| crystal | space group | case | functional | result |
|---|---|---|---|---|
| Ir6WNb | No. 187 | -2% uniaxial strain along [0001] | PBEsol | lattice constant a 5.531 Å; lattice constant c 4.314 Å; density 20.78 g/cm³; mean distance to the nearest neighbour 2.680 Å; shortest distance from Ir to its first shell of neighbours 2.676 Å; longest distance from Ir to its first shell of neighbours 2.811 Å |
| InScSe3 | No. 119 | -1.5% biaxial strain in the (001) plane | PBEsol | lattice constant a 3.812 Å; lattice constant c 17.37 Å; density 5.221 g/cm³; mean distance to the nearest neighbour 2.596 Å; shortest distance from In to its first shell of neighbours 2.540 Å; longest distance from In to its first shell of neighbours 2.540 Å |
| NbTiSi4 | No. 22 | -1.2% biaxial strain in the (010) plane | PBE | lattice constant a 4.764 Å; lattice constant b 8.371 Å; lattice constant c 8.521 Å; density 4.947 g/cm³; mean distance to the nearest neighbour 2.521 Å; shortest distance from Si to its first shell of neighbours 2.502 Å |
| CoNiSe2 | P-3m1 | -1% biaxial strain in the (0001) plane | PBEsol | lattice constant a 3.577 Å; lattice constant c 5.138 Å; density 8.039 g/cm³; mean distance to the nearest neighbour 2.416 Å; shortest distance from Co to its first shell of neighbours 2.400 Å; longest distance from Co to its first shell of neighbours 2.569 Å |